compound & symmetry & method & result \\
\hline
Tb5Br8 & C2/m & r2SCAN+rVV10 & NN Tb–Br separation 2.82 Å \\
ZrRh2Zn & Fm-3m & r²SCAN & NN Rh–Zn separation 2.71 Å; NN Zr–Rh separation 2.71 Å \\
La6Ge2AsTe3 & C2/m & r2SCAN+rVV10 & NN La–Ge separation 3.04 Å; NN La–As separation 3.08 Å; NN La–Te separation 3.29 Å \\
Gd2Sc2Si2C & I4/mmm & r²SCAN & NN Sc–C separation 2.20 Å; NN Gd–C separation 2.51 Å; NN Sc–Si separation 2.96 Å \\